Calculated properties

[r2SCAN] V4AgGaC2 (P-6m2): real part of the dielectric constant at a wavelength of 633 nm = 0.80, imaginary dielectric function ε_2(633 nm) = 24